DFT results

[r2SCAN] low-density a-InGaZnO4 model with ρ = 5.24 g·cm⁻³, O atom (bonded to 2 Ga and 1 Zn at 1.87 to 1.96 Å), pristine, quenched model 2 (remark: such values missed their lab check; a learned potential made the glass): quadrupole coupling C_Q of ¹⁷O = 4.56 MHz, field-gradient asymmetry η = 0.57